Simulation summary

[CCSD(T)//ωB97X-D3(BJ)] gas-phase DEA reaction WSCl₂ + e⁻ → WSCl + Cl⁻ (remark: not checked against measurements; a ground state's spin is unsure): 0 K thermochemical threshold energy = 0.94 eV
[B2GP-PLYP-D3(BJ)//ωB97X-D3(BJ)] the gas-phase dissociative ionization e⁻ + Se(SiMe3)2 → Se(SiMe3) + SiMe3⁺ + 2 e⁻ (remark: not checked against measurements): 0 K thermochemical threshold energy = 9.74 eV
[B2GP-PLYP-D3(BJ)//ωB97X-D3(BJ)] gas-phase ion-pair formation e⁻ + Mo(NMe2)3 → Mo(NMe2)2⁺ + NMe2⁻ + e⁻ (remark: not checked against measurements): 0 K thermochemical threshold energy = 8.47 eV
[ωB97M-V//ωB97X-D3(BJ)] the gas-phase dissociative ionization e⁻ + TaCl5(NHMe2) → TaCl4(NHMe2) + Cl⁺ + 2 e⁻ (remark: not checked against measurements): 0 K thermochemical threshold energy = 16.54 eV
[CCSD(T)//ωB97X-D3(BJ)] the gas-phase ion-pair formation e⁻ + WCl2Br → WCl2⁺ + Br⁻ + e⁻ (remark: not checked against measurements): 0 K thermochemical threshold energy = 8.47 eV
[ωB97M-V//ωB97X-D3(BJ)] the gas-phase dissociative ionization e⁻ + Fe(PF3) → Fe + PF3⁺ + 2 e⁻ (remark: not checked against measurements; a ground state's spin is unsure): 0 K thermochemical threshold energy = 11.17 eV
[ωB97M-V//ωB97X-D3(BJ)] gas-phase ion-pair formation e⁻ + HfCpMe → HfCp⁺ + CH3⁻ + e⁻ (remark: not checked against measurements; spin-contaminated; a ground state's spin is unsure): 0 K thermochemical threshold energy = 9.05 eV
[ωB97M-V//ωB97X-D3(BJ)] dissociative ionization of gaseous WBr by electron impact to give W + Br⁺ + 2 e⁻ (remark: not checked against measurements; includes a large, rough spin-orbit shift; a ground state's spin is unsure): 0 K thermochemical threshold energy = 15.30 eV
[PBE0-D3(BJ)//ωB97X-D3(BJ)] gas-phase ion-pair formation e⁻ + Ru(Me-amd) → Ru⁺ + Me-amd⁻ + e⁻, Me-amd: N,N'-dimethylacetamidinato (remark: not checked against measurements; a ground state's spin is unsure; an atom's spin-orbit lowering may be too small): 0 K thermochemical threshold energy = 8.41 eV
[PBE0-D3(BJ)//ωB97X-D3(BJ)] process e⁻ + CoCl₂(AsH₃) → CoCl₂⁻ + AsH₃ (DEA, gas phase) (remark: not checked against measurements): 0 K thermochemical threshold energy = -1.82 eV
[PBE0-D3(BJ)//ωB97X-D3(BJ)] gas-phase dissociative electron attachment e⁻ + PH(tBu) → P(tBu)⁻ + H (remark: not checked against measurements): 0 K thermochemical threshold energy = 2.39 eV
[ωB97M-V//ωB97X-D3(BJ)] the gas-phase dissociative electron attachment e⁻ + RuClBr3 → RuClBr2 + Br⁻ (remark: not checked against measurements): 0 K thermochemical threshold energy = -1.39 eV
[ωB97M-V//ωB97X-D3(BJ)] the gas-phase ion-pair formation e⁻ + Rh(OMe)2 → Rh(OMe)⁺ (rearranged) + OCH3⁻ + e⁻ (remark: not checked against measurements): 0 K thermochemical threshold energy = 8.45 eV
[r²SCAN-D4//ωB97X-D3(BJ)] gas-phase DEA reaction GaH(NH₂) + e⁻ → Ga(NH₂) + H⁻ (remark: not checked against measurements): 0 K thermochemical threshold energy = 0.76 eV
[r²SCAN-D4//ωB97X-D3(BJ)] gas-phase ion-pair formation e⁻ + WO2(NMe2)2 → WO2(NMe2)⁻ + NMe2⁺ + e⁻ (remark: not checked against measurements; a ground state's spin is unsure; the ion is taken intact, though it has a lower isomer): 0 K thermochemical threshold energy = 10.77 eV
[PBE0-D3(BJ)//ωB97X-D3(BJ)] the gas-phase dissociative electron attachment e⁻ + TeMe(SiH3) → Te(SiH3)⁻ + CH3 (remark: not checked against measurements): 0 K thermochemical threshold energy = -0.15 eV
[ωB97M-V//ωB97X-D3(BJ)] gas-phase dissociative ionization e⁻ + SnH3(OMe) → SnH3⁺ + OCH3 + 2 e⁻ (remark: not checked against measurements): 0 K thermochemical threshold energy = 10.78 eV
[r²SCAN-D4//ωB97X-D3(BJ)] gas-phase dissociative electron attachment e⁻ + SnCpCl3 → SnCpCl2⁻ (rearranged) + Cl (remark: not checked against measurements): 0 K thermochemical threshold energy = -0.11 eV
[PBE0-D3(BJ)//ωB97X-D3(BJ)] gas-phase dissociative electron attachment e⁻ + SnH2(NMe2)2 → SnH2(NMe2) + NMe2⁻ (remark: not checked against measurements): 0 K thermochemical threshold energy = 1.89 eV
[PBE0-D3(BJ)//ωB97X-D3(BJ)] the gas-phase dissociative electron attachment e⁻ + Sn(SiCl3)Cl3 → SnCl3⁻ + SiCl3 (remark: not checked against measurements): 0 K thermochemical threshold energy = -1.47 eV
[ωB97M-V//ωB97X-D3(BJ)] reaction RuF₃Cl(g) + e⁻ → RuF₂Cl⁺(g) + F⁻(g) + e⁻ (remark: not checked against measurements; a ground state's spin is unsure): 0 K thermochemical threshold energy = 10.09 eV
[PBE0-D3(BJ)//ωB97X-D3(BJ)] gas-phase dissociative electron attachment e⁻ + ScCl3(NHMe2) → ScCl3⁻ + HNMe2 (remark: not checked against measurements): 0 K thermochemical threshold energy = -0.07 eV
[ωB97M-V//ωB97X-D3(BJ)] electron-induced loss of a singly charged chlorine cation from gas-phase GeCl₃(OSiH₃) leaving neutral GeCl₂(OSiH₃) and 2 free electrons (remark: not checked against measurements): 0 K thermochemical threshold energy = 16.86 eV
[r²SCAN-D4//ωB97X-D3(BJ)] gas-phase dissociative electron attachment e⁻ + AlH2(NHtBu) → AlH2 + NHtBu⁻ (remark: not checked against measurements): 0 K thermochemical threshold energy = 3.47 eV